## WN on GaN(10-10)
r2SCAN with HSE06 band edges results
remark: this method failed its lab check
electron barrier: 0.71 eV
hole barrier: 2.44 eV

## NiGe(011)/monoclinic HfO2(10-1)
r2SCAN+rVV10 results
remark: this method failed a lab check: work of separation
work of separation: 1.29 J/m²

## CoZn13 on SiGe(001)
r²SCAN results
interface energy: 0.88 J/m²

## Sb2S3(100)/Bi2S3(100)
r2SCAN+rVV10 results
work of separation: 0.52 J/m²
shortest distance across: 3.26 Å
interface dipole: 0.00 eV

## CuInSe2(110)/AgInS2(110) heterojunction, lattice match 2
HSE06 results
remark: not checked against measurements
valence offset (film less substrate): 0.72 eV
conduction offset (film less substrate): 0.00 eV

## P63/mmc Os(10-10) on I4/m Nb4N5(100)
r2SCAN+rVV10 results
work of separation: 3.54 J/m²
shortest distance across: 2.02 Å
contact potential: 2.01 eV

## NiAl(110)/GeS(100)
r2SCAN+rVV10 results
remark: this method failed a lab check: work of separation
work of separation: 0.71 J/m²

## ScSb(100) contact on monoclinic HfO2(10-1)
r2SCAN+rVV10 with HSE06 band edges results
remark: this method failed a lab check: a barrier's change between two metals on one substrate
electron barrier: 1.84 eV
hole barrier: 3.83 eV

## CoF2(100)/SrTiO3(110) heterojunction
r2SCAN+rVV10 with HSE06 band edges results
valence offset (film less substrate): 0.33 eV
conduction offset (film less substrate): 1.96 eV

## Hf3Ni on amorphous Al2O3
r²SCAN results
remark: a learned potential made the glass; this method failed a lab check: effective work function on HfO₂
effective work function: 3.680 eV

## triclinic HfZrO4(101)/Ag(110)
r2SCAN+rVV10 results
remark: this method missed its lab check
electronic permittivity of the film along the normal: 4.57

## GaTe on MoSTe
r2SCAN+rVV10 results
binding energy: 14.28 meV/Å²
spacing: 3.922 Å
interface dipole: 0.034 eV